Calculated properties

crystal & symmetry & case & theory & remark & result \\
\hline
Sn(SO4)2·2H2O & P2_1/c & - & r2SCAN+rVV10 & - & square root of the per-axis mean-square displacement (MSD) of Sn at 0 K 0.036 Å; square root of the per-axis mean-square displacement (MSD) of H at 0 K 0.132 Å; square root of the per-axis mean-square displacement (MSD) of S at 0 K 0.044 Å; square root of the per-axis mean-square displacement (MSD) of O at 0 K 0.065 Å \\
Zn2TeSe & P3m1 & electrons & r2SCAN with spin–orbit coupling & - & absolute Seebeck coefficient S(T = 300 K) at doping level N = 1e+18 cm⁻³ -242 uV/K; absolute Seebeck coefficient S(T = 300 K) at doping level N = 1e+19 cm⁻³ -88 uV/K; absolute Seebeck coefficient S(T = 300 K) at doping level N = 1e+20 cm⁻³ -25 uV/K \\
three-layer Aurivillius La2Bi2Ti3O12 & - & conduction-band electrons & r2SCAN with spin–orbit coupling & - & absolute Seebeck coefficient S(T = 300 K) at doping level N = 1e+18 cm⁻³ -463 uV/K; absolute Seebeck coefficient S(T = 300 K) at doping level N = 1e+19 cm⁻³ -265 uV/K; absolute Seebeck coefficient S(T = 300 K) at doping level N = 1e+20 cm⁻³ -96 uV/K; absolute Seebeck coefficient S(T = 300 K) at doping level N = 1e+21 cm⁻³ -44 uV/K \\
molybdenum dinitride (MoN2) & P-6m2 & - & r2SCAN & - & centre of the most intense infrared absorption band 761 cm⁻¹; maximum IR mode intensity 21.1 km/mol; infrared intensity sum 21.7 km/mol; highest LO frequency of the IR-active modes 763 cm⁻¹ \\
BaAl4O7 & Pnma & holes in the valence band & r2SCAN with spin–orbit coupling & The holes are so heavy that they may hop rather than move in bands, which the calculation assumes & absolute Seebeck coefficient S(T = 600 K) at doping level N = 1e+18 cm⁻³ 830 uV/K; absolute Seebeck coefficient S(T = 600 K) at doping level N = 1e+19 cm⁻³ 632 uV/K; absolute Seebeck coefficient S(T = 600 K) at doping level N = 1e+20 cm⁻³ 434 uV/K; absolute Seebeck coefficient S(T = 600 K) at doping level N = 1e+21 cm⁻³ 235 uV/K \\
YZr2N3 & I4/mmm & - & r2SCAN & - & electron–phonon coupling constant λ 0.70; proportion of the total e-ph coupling strength λ carried by the three lowest-lying branches 30 %; critical temperature for superconductivity 8.2 K; anisotropic Tc 8.4 K; McMillan superconducting critical temperature 9.1 K; Allen-Dynes superconducting critical temperature 9.4 K \\
aluminium vanadate (AlVO4) & C222_1 & - & r2SCAN & - & maximum electronic contribution to the Pockels coefficient 2.12 pm/V \\
MgCd2S3 & Cmc21 & holes & HSE06 with spin–orbit coupling & - & absolute Seebeck coefficient S(T = 600 K) at doping level N = 1e+18 cm⁻³ 706 uV/K; absolute Seebeck coefficient S(T = 600 K) at doping level N = 1e+19 cm⁻³ 508 uV/K; absolute Seebeck coefficient S(T = 600 K) at doping level N = 1e+20 cm⁻³ 314 uV/K; absolute Seebeck coefficient S(T = 600 K) at doping level N = 1e+21 cm⁻³ 140 uV/K \\